Computed values

Compound, Symmetry, Case, Functional, Remark, Density of states within about 0.2 eV of the Fermi level [states/eV per atom]
RuCo2NiRhAl5, Amm2, -, HSE06, "doubtful: the cells may be in different spin or electronic states, so their differences needn't come from the stated change", 0.192
Ge3Se4, C2/m, +1.6% biaxial strain in the (010) plane, LDA, -, 0.373